- orthorhombic Au₂Sr in Imma, (001)-oriented surface, top layer 2 Au, then Sr: r2SCAN surface energy 0.83 J/m²
- L12 Mg3In in Pm-3m, (110) surface, ending in half a plane of MgIn over 2 Mg: r2SCAN surface energy 0.71 J/m²